harmonic transition-state theory on r2SCAN+rVV10//rev-vdW-DF2 gives the surface step SiHOC(CH3)(CHC(CH3)(O))* → acac* + SiH* on the Ni/Si-terminated NiSi(111) surface (acac: acetylacetonate) (remark: the same calculation in rev-vdW-DF2 missed its lab check on barriers) a log10(kf/s⁻¹) at 200 °C of 7.6, a log10(kf/s⁻¹) at 300 °C of 8.6, a log10(kf/s⁻¹) at 400 °C of 9.2 and a log10 of the site-normalized backward rate constant in s⁻¹ at unit coverages, 300 °C of 0.5.
DFT (r2SCAN) gives a Zn atom (bonded to 5 O; 3.90 Å from the defect) at an O vacancy holding two H (charge 0; as two H on metals; the missing O was bonded to 2 In and 1 Ga; nearest metals In at 1.8 Å, Ga at 1.8 Å, In at 2.3 Å, Ga at 3.1 Å and Ga at 3.2 Å) in amorphous indium gallium zinc oxide with an atomic ratio of In:Ga:Zn = 1:3:2 (remark: not checked against measurements; a learned potential made the glass; with the core hole its sign may differ) an initial-state Zn 1s core-level binding energy shift relative to the Zn average in the defect-free film of -0.31 eV and an initial-state contribution to the Zn 1s binding energy shift, referenced to the same atom with no defect present of -0.03 eV.
PBEsol on r2SCAN+rVV10 geometries gives the Hf(0001)/w-Al0.67Sc0.33N(0001)/Hf(0001) junction in short circuit (8-cation-layer film, minority cations ordered in zigzag chains, hcp-Hf electrodes strained to the film lattice, monodomain) (remark: not checked against measurements; an interface reacted; a band edge is near the Fermi level in r2SCAN+rVV10, so carriers may spill into the film) an E⊥ in the film (normal to the film plane, negative if opposing P) of 3.8 MV/cm.
DFT (r2SCAN) predicts that a Zn atom (bonded to 5 O; 2.51 Å from the defect) at interstitial H (charge +1; as a hydroxyl; nearest metals Zn at 2.5 Å, Zn at 2.5 Å, In at 2.7 Å, Ga at 3.0 Å and Ga at 3.0 Å) in amorphous InGaZnO4 (cooled at 270 K/ps) (remark: such values missed their lab check; a learned potential made the glass; the sign means little, as η is near 1) has a QCC C_Q for Zn-67 of 8.6 MHz and an EFG asymmetry parameter η of 0.96.
ωB97X-D3(BJ) gives gaseous PH2(OiPr)⁺ (doublet, cation of: isopropoxyphosphine) a stockholder (Hirshfeld) charge on P of 0.55 e, a Hirshfeld atomic charge of each terminal H bound to the P centre of 0.09 e, a net charge on the O-i-Pr group from Hirshfeld population analysis of 0.28 e, a Hirshfeld spin density on P of 0.65, a Hirshfeld spin population per terminal H on the central P of 0.05 and an integrated Hirshfeld spin density on the isopropoxy group of 0.24.
DFT (r2SCAN) predicts that a free-standing 0.64 nm thick (001) film of TiSi2 in Fddd (with a the shortest axis and c the longest, 3 atomic layers, 300 K, current along [100]) (remark: not checked against measurements) has a G_ball/W of 5.07 G₀/nm, a ballistic conductance normalised to cross-sectional area of 0.615 ×10¹⁵ S/m², a Sharvin conductance per unit area relative to the bulk value of 0.919 and a σ/σ_bulk (same constant τ) of 0.495.
rev-vdW-DF2 gives the reaction of adsorbed Al(CH3)3 with adsorbed WCl5 to form adsorbed Al(CH3)3Cl and WCl4 on W(110) (remark: this method missed its lab check; only an estimate, as no saddle converged) an activation energy Ea (reference: reactants adsorbed separately) of 0.18 eV.
PBEsol + Kubo-Greenwood gives randomly distributed N interstitials in metallic rhodium (Rh) in Fm-3m, cubic (concentration of 12.0 per 100 host sites, no thermal vibrations, isotropic average) (remark: not checked against measurements) a ρ_res of 25.8 uOhm cm and a residual resistivity per unit defect concentration of 2.1 μΩ cm per % of sites.
r2SCAN on PBEsol geometries predicts that randomly placed Cl atoms on C sites in WC in P-6m2 (2.9 per 100 lattice sites, or 6% of the C sites) has a density of states at the Fermi level of 0.13 states/(eV atom).
DD-RSH-CAM gives the copper interstitial (Cu_i) in lead zirconate titanate 50/50 (Pb2ZrTiO6) in R3m, rhombohedral (remark: a lower state may be missing; this method missed its lab check on levels) a ZPL for capture of a valence-band hole (initial charge state +1) of 2.97 eV, a reorganisation energy λ for hole capture by a centre of charge +1 of 1.34 eV, a mean phonon energy Eph for capture of a hole by the +1 charge state of 52 meV, a classical NMP hole-capture barrier (initial charge state +1) of 0.50 eV, an emission peak energy for radiative hole capture in charge state +1 of 1.63 eV and a FWHM at 300 K of the luminescence from hole capture by a centre of charge +1 of 0.71 eV.
DD-RSH-CAM gives the iron interstitial (Fe_i) in beta-gallia (remark: a lower state may be missing; a further charge may be stable; this method missed its lab check) a lowest stable charge state of 0.00 e.
harmonic transition-state theory on RPBE//rev-vdW-DF2 gives the reaction SiH2Cl2* → SiH2Cl* + Cl* on Co/Si-terminated CoSi(100) precovered with 8.5 Cl per nm² (slab area 1.17 × 10⁻¹⁴ cm² per cell) (remark: the surface itself rearranges; it may split as it lands; the layer rearranges into a higher form than its reference, and a lower one may exist; the reactant is unbound in this method, so this means little) a log10(kf/s⁻¹) at 200 °C of -34.7, a log10(kf/s⁻¹) at 300 °C of -26.9 and a log10(kf/s⁻¹) at 400 °C of -21.4.
r2SCAN+rVV10 gives tetragonal (P42/nmc) Hf0.5Zr0.5O2 with uncompensated vacancies on 3.12% of the O sites (stress-free, one quasi-random Hf16Zr16O62 cell) an ECN of Hf of 6.5, a mean bond distance of Hf to its bonded neighbours of 2.137 Å, an ECN of Zr of 6.4, a mean bond distance of Zr to its bonded neighbours of 2.158 Å, an ECN of O of 3.3 and a mean bond distance of O to its bonded neighbours of 2.147 Å.
optB88-vdW//r2SCAN+rVV10 predicts that the reaction N-H* + Ta(NtBu)(NMe2)3 → N-Ta(NtBu)(NMe2)2* + HNMe2 (Ta(NtBu)(NMe2)3 = (tert-butylimido)tris(dimethylamido)tantalum) on amorphous Si3N4 with 4.3 NH2 and 4.3 NH per nm² (1.16 nm² cell) (remark: not checked against measurements; its edge-sharing tetrahedra may be unusually reactive; one patch of a glass that a learned potential made; the slab has a lower form) has a ΔE, separated reactants → adsorbed products of -1.60 eV, a ΔE_rxn (separated reactants → separated products) of -0.96 eV and a byproduct desorption energy, E_des of 0.63 eV.
optB88-vdW//rev-vdW-DF2 predicts that AlH2I* dissociation to AlHI* + H* on the RhAl(110) surface exposing both Al and Rh (remark: the same calculation in rev-vdW-DF2 missed its lab check; a bond is so stretched that an adsorbate may be little more than its pieces) has an activation energy from the adsorbed reactant of 0.02 eV.
HISS gives C_O accompanied by added F near the interface of an a-SiO2 layer on a-InGaZnO4 (model #2) (2.0 Å deep in a-InGaZnO4, measured from interface 1) (remark: one site in one model; one charge is only metastable; the glass itself may hold the carrier; includes a wider rearrangement of the stack; the same calculation in HSE06 missed its lab check) an Et − Ev (+3/+2), a-InGaZnO4 of 4.04 eV.
r2SCAN+rVV10 gives the reaction Cl* + H* → HCl(g) (recombinative desorption; both atoms leave one Si atom) with both atoms from the first of two neighbouring top atoms that aren't dimerised (SiH-Cl and GeH-H) on otherwise H-covered Si(001) with a (2×1) reconstruction (slab model with a 2.36 nm² lateral cell) a TS distance between the H and Cl atoms that become bonded of 1.46 Å, a TS bond length of the Si–H bond that is cleaved of 1.77 Å, a TS bond length of the Si–Cl bond that is cleaved of 2.89 Å and a lower bound on the imaginary vibrational wavenumber of the transition state of 167 cm⁻¹.
PBEsol + non-self-consistent spin-orbit coupling on rescaled r2SCAN geometries predicts that a suspended 0.87 nm diameter [10-10]-oriented nanowire of osmium (Os) in P63/mmc, hexagonal (20 atoms/cell, 300 K, I ∥ wire axis) (remark: not checked against measurements; functionals differ widely on its moments) has a ballistic conductance Gb of 4.67 G₀, a ballistic conductance normalised to cross-sectional area of 0.615 ×10¹⁵ S/m², a Sharvin conductance per unit area relative to the bulk value of 0.564 and a σ/σ_bulk (same constant τ) of 0.111.
HSE06 on r2SCAN geometries predicts that a Ga atom (bonded to 4 O; 3.84 Å from the defect) at an O vacancy (charge 0; the missing O was bonded to 1 In and 2 Ga; nearest metals Ga at 1.7 Å, Ga at 1.7 Å, In at 2.5 Å, In at 2.9 Å and Ga at 3.2 Å) in amorphous In-Ga oxide (In:Ga = 1:1) (remark: such values missed their lab check; a learned potential made the glass) has a ⁷¹Ga quadrupole coupling C_Q (eQV_zz/h) of -9.1 MHz.
PBE0-D3(BJ) gives gaseous SrH2 an interatomic distance between the central strontium atom and the hydrogen atom of the ligand of 2.156 Å, an IAO charge on the central Sr of 1.49 e and a q_Bader(Sr), central atom of 1.51 e.
DFT (r2SCAN) predicts that a vacant O site with NH introduced, near the interface of amorphous HfO2 on amorphous InGaZn4O7 (0.6 Å deep in a-InGaZn4O7, measured from interface 1) (remark: one site in one model; a nearby site is lower; a lower state of another sort isn't counted; includes a wider rearrangement of the stack; a lower structure may be missing; not checked against measurements) has a passivation reaction energy (negative if exothermic) exchanging atoms with N2 molecules and H2 molecules, Fermi level at mid-gap of amorphous InGaZn4O7 of 0.54 eV and a ΔE for passivation by NH3 with H2 released, negative if exothermic, EF at mid-gap of a-InGaZn4O7 of 1.53 eV.
CCSD(T)//ωB97X-D3(BJ) predicts that the gas-phase dissociative electron attachment e⁻ + Al(allyl)Me2 → Al(allyl)Me + CH3⁻ (remark: not checked against measurements) has a reaction threshold energy from thermochemistry at 0 K of 3.37 eV.
r2SCAN+rVV10 predicts that CF2 adsorbed on TiN(111), with a full layer of O in the places of the next N (coverage 1.08 per nm², intact) (remark: an idealized termination) has a slab deformation energy of 0.72 eV, an adsorbate deformation energy of 0.08 eV, an interaction energy of the deformed adsorbate and surface of -1.63 eV, a non-local van der Waals contribution to the adsorption energy of -0.22 eV, a ZPE change on adsorption of 0.12 eV and a highest normal-mode wavenumber of the adsorbate in the harmonic approximation of 1165 cm⁻¹.
LAK on r2SCAN geometries gives an In atom (bonded to 5 O; to 6 O without the defect; 2.58 Å from the defect) at an O vacancy (charge +2; the missing O was bonded to 1 In and 2 Zn; nearest metals Zn at 2.2 Å, In at 2.6 Å, Zn at 2.9 Å, Zn at 3.2 Å and In at 3.2 Å) in amorphous indium gallium zinc oxide with an atomic ratio of In:Ga:Zn = 3:1:2 (remark: such values missed their lab check, which had only other elements; a learned potential made the glass; the sign means little, as η is near 1) a ¹¹⁵In quadrupole coupling C_Q (eQV_zz/h) of 242 MHz.